Simulation summary

CH3CH2CH3 bound to the Si-terminated (210) face of HfSi (unit cell with b < c < a); detailed balance with unit sticking on r²SCAN+rVV10//rev-vdW-DF2 (remark: the same calculation in rev-vdW-DF2 missed its lab check on binding energies); log10 of the desorption rate constant in s⁻¹ (200 °C) 10.2; log10 of the desorption rate constant in s⁻¹ (300 °C) 11.0; log10 of the desorption rate constant in s⁻¹ (400 °C) 11.6
Mo((CH3)3CN)2(N(CH3)2)2 adsorbed on Mo(321); detailed balance with unit sticking on rev-vdW-DF2 (remark: this method missed its lab check on binding energies; some starts fell apart, so it may be short-lived); log10 of the desorption rate constant in s⁻¹ (200 °C) -26.3; log10 of the desorption rate constant in s⁻¹ (300 °C) -17.7; log10 of the desorption rate constant in s⁻¹ (400 °C) -11.7
Ru(tmm)(CO)3 adsorbed on Ru(10-15), tmm: trimethylenemethane; detailed balance with unit sticking on RPBE//rev-vdW-DF2 (remark: the same calculation in rev-vdW-DF2 missed its lab check on binding energies); log10 of the desorption rate constant in s⁻¹ (200 °C) -5.4; log10 of the desorption rate constant in s⁻¹ (300 °C) -1.2; log10 of the desorption rate constant in s⁻¹ (400 °C) 1.7
CoH(PF3)4 on Al/Co-terminated CoAl(110); detailed balance with unit sticking on rev-vdW-DF2 (remark: this method missed its lab check on binding energies); log10 of the desorption rate constant in s⁻¹ (200 °C) 12.5; log10 of the desorption rate constant in s⁻¹ (300 °C) 13.3; log10 of the desorption rate constant in s⁻¹ (400 °C) 13.9
PF3* on the Si-terminated hexagonal MoSi2(10-11) surface; detailed balance with unit sticking on r²SCAN+rVV10//rev-vdW-DF2 (remark: the same calculation in rev-vdW-DF2 missed its lab check on binding energies); log10 of the desorption rate constant in s⁻¹ (200 °C) 3.3; log10 of the desorption rate constant in s⁻¹ (300 °C) 5.7; log10 of the desorption rate constant in s⁻¹ (400 °C) 7.3
Al(EtCp) adsorbed on Al/Ni-terminated NiAl(110); detailed balance with unit sticking on r²SCAN+rVV10//rev-vdW-DF2 (remark: the same calculation in rev-vdW-DF2 missed its lab check on binding energies); log10 of the desorption rate constant in s⁻¹ (200 °C) -14.0; log10 of the desorption rate constant in s⁻¹ (300 °C) -8.4; log10 of the desorption rate constant in s⁻¹ (400 °C) -4.6
SiF2I2 on the Si-terminated C49-TiSi2(021) surface (a < c < b); detailed balance with unit sticking on optB88-vdW//rev-vdW-DF2 (remark: the same calculation in rev-vdW-DF2 missed its lab check on binding energies); log10 of the desorption rate constant in s⁻¹ (200 °C) 11.8; log10 of the desorption rate constant in s⁻¹ (300 °C) 12.7; log10 of the desorption rate constant in s⁻¹ (400 °C) 13.2
cyclo[CH2CH2CH2CH2CH2]* on Ru/Si-terminated CsCl-type RuSi(110); detailed balance with unit sticking on r²SCAN+rVV10//rev-vdW-DF2 (remark: the same calculation in rev-vdW-DF2 missed its lab check on binding energies); log10 of the desorption rate constant in s⁻¹ (200 °C) 9.5; log10 of the desorption rate constant in s⁻¹ (300 °C) 10.7; log10 of the desorption rate constant in s⁻¹ (400 °C) 11.5
MoOBr2 on the Si-terminated (110) surface of Mo3Si; detailed balance with unit sticking on optB88-vdW//rev-vdW-DF2 (remark: the same calculation in rev-vdW-DF2 missed its lab check on binding energies); log10 of the desorption rate constant in s⁻¹ (200 °C) -23.8; log10 of the desorption rate constant in s⁻¹ (300 °C) -16.4; log10 of the desorption rate constant in s⁻¹ (400 °C) -11.2
AlH3 on the Al-terminated (110) surface of Al3Ta; detailed balance with unit sticking on rev-vdW-DF2 (remark: this method missed its lab check on binding energies); log10 of the desorption rate constant in s⁻¹ (200 °C) -5.3; log10 of the desorption rate constant in s⁻¹ (300 °C) -1.5; log10 of the desorption rate constant in s⁻¹ (400 °C) 1.1
AlClI2 on Al/Sc-terminated Al3Sc(111); detailed balance with unit sticking on optB88-vdW//rev-vdW-DF2 (remark: the same calculation in rev-vdW-DF2 missed its lab check on binding energies); log10 of the desorption rate constant in s⁻¹ (200 °C) -7.2; log10 of the desorption rate constant in s⁻¹ (300 °C) -3.1; log10 of the desorption rate constant in s⁻¹ (400 °C) -0.2
Al(N(CH3)2)2Cl adsorbed on Al-terminated θ-CuAl2(001); detailed balance with unit sticking on rev-vdW-DF2 (remark: this method missed its lab check on binding energies); log10 of the desorption rate constant in s⁻¹ (200 °C) -8.9; log10 of the desorption rate constant in s⁻¹ (300 °C) -3.9; log10 of the desorption rate constant in s⁻¹ (400 °C) -0.4
cyclo[CH2CH2CH2CH2CH2CH2CHCH] adsorbed on Rh(211); detailed balance with unit sticking on r²SCAN+rVV10//rev-vdW-DF2 (remark: the same calculation in rev-vdW-DF2 missed its lab check on binding energies; the slab's lower magnetic state isn't used); log10 of the desorption rate constant in s⁻¹ (200 °C) -7.8; log10 of the desorption rate constant in s⁻¹ (300 °C) -3.4; log10 of the desorption rate constant in s⁻¹ (400 °C) -0.3
c-CH2CH2CH2CH2CH2/W(110); detailed balance with unit sticking on optB88-vdW//rev-vdW-DF2 (remark: the same calculation in rev-vdW-DF2 missed its lab check on binding energies); log10 of the desorption rate constant in s⁻¹ (200 °C) 9.3; log10 of the desorption rate constant in s⁻¹ (300 °C) 10.4; log10 of the desorption rate constant in s⁻¹ (400 °C) 11.2
AlCl on the Al-terminated (110) surface of Al3Ti; detailed balance with unit sticking on optB88-vdW//rev-vdW-DF2 (remark: the same calculation in rev-vdW-DF2 missed its lab check on binding energies); log10 of the desorption rate constant in s⁻¹ (200 °C) -4.7; log10 of the desorption rate constant in s⁻¹ (300 °C) -1.2; log10 of the desorption rate constant in s⁻¹ (400 °C) 1.2
HCl on Co/Si-terminated CoSi2(110); detailed balance with unit sticking on r²SCAN+rVV10//rev-vdW-DF2 (remark: the same calculation in rev-vdW-DF2 missed its lab check on binding energies); log10 of the desorption rate constant in s⁻¹ (200 °C) 10.9; log10 of the desorption rate constant in s⁻¹ (300 °C) 11.4; log10 of the desorption rate constant in s⁻¹ (400 °C) 11.7
CH3 adsorbed on Ni-terminated δ-Ni2Si(100) (axes b < a < c); detailed balance with unit sticking on r²SCAN+rVV10//rev-vdW-DF2 (remark: the same calculation in rev-vdW-DF2 missed its lab check on binding energies); log10 of the desorption rate constant in s⁻¹ (200 °C) -5.1; log10 of the desorption rate constant in s⁻¹ (300 °C) -1.3; log10 of the desorption rate constant in s⁻¹ (400 °C) 1.3
CH3Cl on Ni/Si-terminated NiSi(111); detailed balance with unit sticking on r²SCAN+rVV10//rev-vdW-DF2 (remark: the same calculation in rev-vdW-DF2 missed its lab check on binding energies); log10 of the desorption rate constant in s⁻¹ (200 °C) 10.4; log10 of the desorption rate constant in s⁻¹ (300 °C) 11.1; log10 of the desorption rate constant in s⁻¹ (400 °C) 11.5
MoI3 adsorbed on Si-terminated Mo5Si3(110); detailed balance with unit sticking on r²SCAN+rVV10//rev-vdW-DF2 (remark: the same calculation in rev-vdW-DF2 missed its lab check on binding energies); log10 of the desorption rate constant in s⁻¹ (200 °C) -40.7; log10 of the desorption rate constant in s⁻¹ (300 °C) -30.3; log10 of the desorption rate constant in s⁻¹ (400 °C) -23.0
AlI adsorbed on Cu(111); detailed balance with unit sticking on r²SCAN+rVV10//rev-vdW-DF2 (remark: the same calculation in rev-vdW-DF2 missed its lab check on binding energies); log10 of the desorption rate constant in s⁻¹ (200 °C) -12.2; log10 of the desorption rate constant in s⁻¹ (300 °C) -7.3; log10 of the desorption rate constant in s⁻¹ (400 °C) -3.9
AlH3 on Al/Rh-terminated RhAl(110); detailed balance with unit sticking on RPBE//rev-vdW-DF2 (remark: the same calculation in rev-vdW-DF2 missed its lab check on binding energies); log10 of the desorption rate constant in s⁻¹ (200 °C) -12.9; log10 of the desorption rate constant in s⁻¹ (300 °C) -8.0; log10 of the desorption rate constant in s⁻¹ (400 °C) -4.6
adsorbed CH3C(CH2)NH2 on β-phase Mo2N(001) with a mixed Mo–N termination; detailed balance with unit sticking on RPBE//rev-vdW-DF2 (remark: the same calculation in rev-vdW-DF2 missed its lab check on binding energies); log10 of the desorption rate constant in s⁻¹ (200 °C) 10.9; log10 of the desorption rate constant in s⁻¹ (300 °C) 12.2; log10 of the desorption rate constant in s⁻¹ (400 °C) 13.1
CpH adsorbed on Al-terminated γ-TiAl(110); detailed balance with unit sticking on r²SCAN+rVV10//rev-vdW-DF2 (remark: the same calculation in rev-vdW-DF2 missed its lab check on binding energies; the slab's lower magnetic state isn't used); log10 of the desorption rate constant in s⁻¹ (200 °C) 10.3; log10 of the desorption rate constant in s⁻¹ (300 °C) 11.4; log10 of the desorption rate constant in s⁻¹ (400 °C) 12.2
SiH2F2 on the Si-terminated (111) surface of NiSi2; detailed balance with unit sticking on rev-vdW-DF2 (remark: this method missed its lab check on binding energies); log10 of the desorption rate constant in s⁻¹ (200 °C) 13.2; log10 of the desorption rate constant in s⁻¹ (300 °C) 13.5; log10 of the desorption rate constant in s⁻¹ (400 °C) 13.6
CH3C(CH2)OH_ads on cobalt (0001); detailed balance with unit sticking on rev-vdW-DF2 (remark: this method missed its lab check on binding energies); log10 of the desorption rate constant in s⁻¹ (200 °C) 5.7; log10 of the desorption rate constant in s⁻¹ (300 °C) 7.8; log10 of the desorption rate constant in s⁻¹ (400 °C) 9.3
BCl3_ads on iridium (111); detailed balance with unit sticking on rev-vdW-DF2 (remark: this method missed its lab check on binding energies); log10 of the desorption rate constant in s⁻¹ (200 °C) 3.9; log10 of the desorption rate constant in s⁻¹ (300 °C) 6.1; log10 of the desorption rate constant in s⁻¹ (400 °C) 7.6
SiH2F2 on Co/Si-terminated CoSi(100); detailed balance with unit sticking on optB88-vdW//rev-vdW-DF2 (remark: the same calculation in rev-vdW-DF2 missed its lab check on binding energies; some starts fell apart, so it may be short-lived); log10 of the desorption rate constant in s⁻¹ (200 °C) 4.4; log10 of the desorption rate constant in s⁻¹ (300 °C) 6.4; log10 of the desorption rate constant in s⁻¹ (400 °C) 7.8
I* on Si-terminated TiSi(210) (lattice constants b < c < a); detailed balance with unit sticking on r²SCAN+rVV10//rev-vdW-DF2 (remark: the same calculation in rev-vdW-DF2 missed its lab check on binding energies); log10 of the desorption rate constant in s⁻¹ (200 °C) -14.4; log10 of the desorption rate constant in s⁻¹ (300 °C) -9.5; log10 of the desorption rate constant in s⁻¹ (400 °C) -6.0
cyclo[CH(SiH3)CHCHCHCH] adsorbed on Sc/Si-terminated ScSi(010) (axes c < a < b); detailed balance with unit sticking on rev-vdW-DF2 (remark: this method missed its lab check on binding energies; the program warned about an electronic state); log10 of the desorption rate constant in s⁻¹ (200 °C) -5.1; log10 of the desorption rate constant in s⁻¹ (300 °C) -1.0; log10 of the desorption rate constant in s⁻¹ (400 °C) 1.8
Al(CH3)2Cp adsorbed on Al/Ir-terminated IrAl(110); detailed balance with unit sticking on rev-vdW-DF2 (remark: this method missed its lab check on binding energies); log10 of the desorption rate constant in s⁻¹ (200 °C) -11.1; log10 of the desorption rate constant in s⁻¹ (300 °C) -5.5; log10 of the desorption rate constant in s⁻¹ (400 °C) -1.6
chd adsorbed on Si-terminated tetragonal WSi2(112), chd: 1,3-cyclohexadiene; detailed balance with unit sticking on rev-vdW-DF2 (remark: this method missed its lab check on binding energies); log10 of the desorption rate constant in s⁻¹ (200 °C) -3.5; log10 of the desorption rate constant in s⁻¹ (300 °C) 0.3; log10 of the desorption rate constant in s⁻¹ (400 °C) 3.0
SiI3N(C(CH3)(NCH3))(CH3) adsorbed on Si-terminated MnP-type RhSi(011) (axes b < a < c); detailed balance with unit sticking on optB88-vdW//rev-vdW-DF2 (remark: the same calculation in rev-vdW-DF2 missed its lab check on binding energies; a lower, chelated state may have been missed); log10 of the desorption rate constant in s⁻¹ (200 °C) 3.4; log10 of the desorption rate constant in s⁻¹ (300 °C) 6.4; log10 of the desorption rate constant in s⁻¹ (400 °C) 8.4